Simulation summary

Compound & Case & Theory & Remark & Result \\
\hline
amorphous InGaZnO4 & O atom (bonded to 2 In and 1 Ga; 2.69 Å from the defect) at interstitial H (charge -1; as a hydroxyl; nearest metals Ga at 2.3 Å, In at 2.8 Å, In at 2.9 Å, In at 3.2 Å and In at 3.3 Å) & LAK on r2SCAN geometries & such values missed their lab check; a learned potential made the glass; it may ionize in a larger cell; metals trap two of the electrons, and in HSE06 such forms are almost never as stable as charge +1 & ¹⁷O C_Q 4.79 MHz \\
a-Ga-Zn-O (cation ratio Ga:Zn = 5:1) & O atom (bonded to 3 Ga and 1 Zn at 1.90 to 2.03 Å), defect-free, quenched sample 1 & LAK on r2SCAN geometries & such values missed their lab check; a learned potential made the glass & ¹⁷O C_Q -1.59 MHz \\
amorphous In-Ga-Zn oxide (In:Ga:Zn = 3:1:2) & O atom (bonded to 3 In and 1 Zn at 2.00 to 2.24 Å), defect-free, quenched sample 5 & r2SCAN with semicore states & such values missed their lab check; a learned potential made the glass & ¹⁷O C_Q 1.62 MHz \\
amorphous In-Ga-Zn oxide (In:Ga:Zn = 2:1:3) & O atom (bonded to 1 In, 1 Ga and 2 Zn; 3.31 Å from the defect) at interstitial H (charge -1; as H on metal; nearest metals In at 1.7 Å, Ga at 2.6 Å, Zn at 2.7 Å, Ga at 2.8 Å and Zn at 3.1 Å) & r2SCAN & such values missed their lab check; a learned potential made the glass; usually not the lowest form at this charge; includes a lasting rearrangement of the glass & ¹⁷O C_Q -1.02 MHz; electric-field-gradient (EFG) asymmetry η 0.57 \\
amorphous indium gallium zinc oxide with an atomic ratio of In:Ga:Zn = 2:1:1 & O atom (bonded to 3 In; 3.71 Å from the defect) at interstitial H (charge +1; as a hydroxyl; nearest metals Ga at 2.5 Å, Zn at 2.6 Å, In at 2.7 Å, Zn at 2.8 Å and In at 3.0 Å) & HSE06 on r2SCAN geometries & such values missed their lab check; a learned potential made the glass; includes a lasting rearrangement of the glass & ¹⁷O C_Q 4.52 MHz \\
amorphous indium gallium zinc oxide with an atomic ratio of In:Ga:Zn = 4:1:1 & O atom (bonded to 2 In and 2 Zn; 2.91 Å from the defect) at interstitial H (charge -1; as a hydroxyl; nearest metals Zn at 2.3 Å, Ga at 2.5 Å, In at 2.5 Å, Zn at 2.7 Å and Ga at 2.8 Å) & r2SCAN & such values missed their lab check; a learned potential made the glass; it may ionize in a larger cell; metals trap two of the electrons, and in HSE06 such forms are almost never as stable as charge +1; the sign means little, as η is near 1 & ¹⁷O C_Q -1.90 MHz; electric-field-gradient (EFG) asymmetry η 0.95 \\
a-In-Zn-O (cation ratio In:Zn = 1:3) & O atom (bonded to 2 In and 2 Zn at 1.97 to 2.21 Å), defect-free, quenched sample 2 & r2SCAN with semicore states & such values missed their lab check; a learned potential made the glass; the sign means little, as η is near 1 & ¹⁷O C_Q 2.53 MHz \\
a-In-Ga-O (cation ratio In:Ga = 1:1) & O atom (bonded to 2 In and 1 Ga at 1.92 to 2.24 Å), defect-free, quenched sample 1 & LAK on r2SCAN geometries & such values missed their lab check; a learned potential made the glass & ¹⁷O C_Q 3.50 MHz \\